Simulation summary

Task: estimate the hybrid DFT (HSE06) result for Bi1 La1 O3 (space group R3c).
Answer: formation energy -2.29 eV/atom

Task: estimate the DFT (r2SCAN) result for Mg1 N1 Ti3 (space group Pm-3m).
Answer: formation energy -0.78 eV/atom

Q: What does r2SCANh give for Mg1 O4 Si1 V1 (space group Imma)?
A: The formation energy is -2.93 eV/atom.

Task: estimate the r2SCAN+rVV10 result for Cu2HfSe3 (space group C2/m).
Answer: formation energy -0.85 eV/atom

Q: What does r2SCAN+U give for Cu3 Na1 O2 (space group R-3m)?
A: The formation energy is -0.80 eV/atom.

Q: What does DFT (r2SCAN) give for Al4 Mg1 N10 Ti5 (space group P3m1)?
A: The formation energy is -1.72 eV/atom.

Task: estimate the r2SCAN+rVV10 result for Bi1 Ca8 F14 S4 Y1 (space group P4mm).
Answer: formation energy -3.64 eV/atom

Task: estimate the r2SCAN+rVV10 result for Au1 H3 K1 (space group P4/mbm).
Answer: formation energy -0.22 eV/atom